SevenNet-0+D3(BJ) (machine-learned potential) gives Rb2K3Cl5 (space group C2/m) (remark: without LO-TO splitting) a top optical phonon of 151 cm-1.

PBE gives ordered Ge₀.₅Si₀.₅O₂ (space group I4̄m2) (cell parameters taken from ZrSiO₄) (remark: doubtful) a hole mass (harmonic mean over directions) of 5.091 m_e.

PBE predicts that RuZrSr₂O₆ (space group I4/m) (ε_biax = -2.4% in the (100) plane) has a volume of 12.9 Å³/atom.

Experiment gives unstrained Ta2O5 (orthorhombic) a density of 8.02 g/cm³ (theoretical density). PBE predicts that Ta₂O₅ (space group Cmmm) (ε_biax = +2.25% in the (001) plane) has a lattice constant a of 3.958 Å, a lattice constant b of 13.44 Å, a lattice constant c of 3.882 Å, a density of 7.105 g/cm³, a mean distance to the nearest neighbour of 1.974 Å and a shortest distance from O to its first shell of neighbours of 1.941 Å.

PBEsol gives MnCd₂S₃ (space group Imm2) (+2.25% [010] uniaxial strain, lateral dimensions fixed) a largest spin moment on one atom of 4.131 μB, an energy relative to the unstrained cell of 3.019 meV/atom and a uniaxial stress, positive in tension of 2.021 GPa.

PBE+D3(BJ) predicts that Ag₄FCl₃ (space group P4/mmm) has a calculated smallest direct gap of 2.022 eV.

PBE gives ZrSi₂O₆ (space group C222) (ε_biax = +4.5% in the (001) plane) a lattice constant a of 5.445 Å, a lattice constant b of 10.42 Å, a lattice constant c of 5.681 Å, a density of 2.507 g/cm³, a mean distance to the nearest neighbour of 1.679 Å and a shortest distance from O to its first shell of neighbours of 1.641 Å.

r2SCAN predicts that NbHfEuKO₆ (space group F4̄3m) has a largest spin moment on one atom of 6.796 μB.

Experiment gives MnO (rock salt, Fm-3m) a density of 5.365 g/cm³ (298 K, X-ray). PBE gives MnO (space group P4₂/mmc) (remark: not the ground state) a density of 5.039 g/cm³, a mean distance to the nearest neighbour of 1.980 Å, a lattice constant a of 3.024 Å, a lattice constant c of 5.112 Å and a mean distance from the Mn site to its 4 nearest neighbours of 1.980 Å.

PBEsol predicts that NiMoSi (space group F4̄3m) has a density of states within about 0.2 eV of the Fermi level of 1.041 states/eV per atom, a mean Fermi velocity of 1.978 10⁵ m/s, a spin polarisation near the Fermi level of 21.59 % and a largest spin moment on one atom of 0.837 μB.

RPBE+D3 gives Mg2PI (space group P3m1) a volume of 25.2 Å³/atom.

MACE-MPA-0 (machine-learned potential) gives B2 RuSi (at 4.5 gigapascals) a volume of 12.4 Å³/atom.